First-principles data

the gas-phase abstraction Pt(MeCp)(CH3)3 + NH2 → Pt(cyclo[C(CH2)CHCHCHCH])(CH3)3 + NH3 was studied in r2SCAN-D4//ωB97X-D3(BJ) (remark: the same calculation in ωB97M-V missed its lab check on activation energies), where its H(TS) − H(separated reactants) at 298 K on the doublet (S = 1/2) surface equals 0.7 kJ/mol. the gas-phase reaction Sn(nPr)Cl3 → SnHCl3 + propene was studied in PBE0-D3(BJ) (remark: not checked against measurements), where its one-step activation enthalpy at 298 K equals 281.4 kJ/mol and its entropy of activation at 298 K and 1 bar (one step) equals -11 J/(mol K).